Simulation summary

Calculations on Mo2WS2Se2Te2 in P3m1 (-3% biaxial strain in the (0001) plane, other dimensions held) with PET-OMat-S+D3(BJ) (machine-learned potential) yield an elastic strain energy of 28.04 meV per atom and an average in-plane stress (σxx + σyy)/2 (tensile > 0) of -7.464 GPa.
With PET-OMat-S (machine-learned potential), we obtain for stannite CZTSe (+6.75% shear strain between [110] and [001]) an elastic strain energy of 11.33 meV per atom and a shearing stress (τ) of 2.236 GPa.